* monoclinic ZrO2 (P21/c), Os on Zr's site, charge -1, spin 1/2, about C1 symmetry, nucleus: Zr with 7 O at 2.04 to 2.29 Å, 3.34 Å from the atom with the most spin: hybrid DFT (HSE06) (remark: hardly checked against measurements for such a metal; the isotropic part is numerically unsure by about 3 MHz; the isotropic part lacks core polarization) ⁹¹Zr isotropic hyperfine coupling constant -9.78 MHz
* HfZrO4 (Pc), Sr–Sc defect pair (Sr_Hf–Sc_Hf), polar orthorhombic phase, Hf and Zr in alternate (001) planes, charge 0, spin 1/2, about C1 symmetry, nucleus: Zr with 7 O at 2.02 to 2.32 Å, 2.12 Å from the atom with the most spin: DD-PBE0 on HSE06 geometries (remark: a lower, rearranged state exists; the isotropic part is numerically unsure by about 3 MHz; the isotropic part lacks core polarization) ⁹¹Zr isotropic hyperfine coupling constant 13.9 MHz